Calculated properties

Calculations on a Si dangling bond (backed by three N) near the interface of Si3N4 on GaN(1-100) (4.5 Å into the amorphous Si3N4 from interface 1, Fermi level at the VBM of GaN, against H2 molecules) with HISS (remark: one site in one model; not checked against measurements) yield an E_f from the H-passivated site, q = +1 of -1.93 eV, an E_f from the H-passivated site, q = 0 of 1.67 eV and an E_f from the H-passivated site, q = -1 of 5.44 eV.